DFT results

crystal  symmetry  case  method  result
Be₃Pb₃S₂Se₄  Cm, No. 8  -1.5% uniaxial strain along [010]  r2SCAN  longest center-to-vertex distance in the Pb coordination polyhedron 3.104 angstrom; mean lateral strain ε_lat 0.337 %
ordered Sn₀.₅Ge₁.₅Pb₃  R3m, No. 160  -  LDA  volume per atom 32 Å^3/atom
MnCuO₂  P1̄, No. 2  +1% uniaxial strain along [100]  r2SCAN  net spin moment 0.0 Bohr magnetons per atom
Ga₃NAs₂  I4̄m2, No. 119  -  PET-OMAD-S (machine-learned potential)  lowest zone-centre optic mode frequency (negative when imaginary) 65.96 1/cm
SrNiSb2O6  R3  on the lattice of SrPdSb2O6  HSE06  largest local spin magnetic moment μ_spin 1.729 μ_B
Ca₆Si₂NF  Fm3̄m, No. 225  -  r2SCAN  calculated Eg 0.4 eV
CmSe₂  P4/nmm, No. 129  -  PBEsol+SOC  net spin moment 2.2 Bohr magnetons per atom
W₂SrO₆  P3̄1m, No. 162  on the lattice of CaW2O6  HSE06  calculated Eg 0.0 eV
Au₂Rb₅KBr₄  C2/m, No. 12  -  r2SCAN+SOC  enthalpy of formation -1.4 eV atom⁻¹
CuNiRh₄  P3m1, No. 156  -0.8% uniaxial strain along [0001]  r2SCAN  mean density of states in a window of roughly ±0.2 eV centred on EF 1.085 states/eV per atom; spin polarisation near the Fermi level -16.02 %; largest local spin magnetic moment μ_spin 1.018 μ_B
TaHf₂S₅Te  P3m1, No. 156  -  r2SCAN+rVV10  mean density of states in a window of roughly ±0.2 eV centred on EF 0.346 states/eV per atom; Hill shear modulus 24.68 GPa; E_Hill 60.64 GPa; elastic stiffness c11 125.1 GPa; elastic stiffness c12 27.99 GPa; elastic stiffness c13 10.87 GPa
Y2SnGeO7  Cm  -  MACE-MPA-0 (machine-learned potential)  Hill shear modulus 34.73 GPa; E_Hill 92.95 GPa; ν (Hill average) 0.338; polycrystalline longitudinal sound velocity 5.481 km/s; transverse elastic wave velocity in the polycrystal 2.710 km/s; Debye temperature derived from elastic moduli 364.4 K
PbSrBa  P4/nmm, No. 129  -  HSE06  elastic stiffness c13 15.98 GPa; elastic stiffness c33 42.33 GPa; elastic stiffness c44 10.40 GPa; ν (Hill average) 0.255; polycrystalline longitudinal sound velocity 2.680 km/s; transverse elastic wave velocity in the polycrystal 1.538 km/s
PbO2  C2/m  -  PBEsol  mean density of states in a window of roughly ±0.2 eV centred on EF 0.138 states/eV per atom
Al₄PAsBiSb  Pm, No. 6  -  vdW-DF3-opt2  me* 0.09 m_e
PdCo₄Pt  P3m1, No. 156  -  PET-OMat-S (machine-learned potential)  bulk modulus B0 196 GPa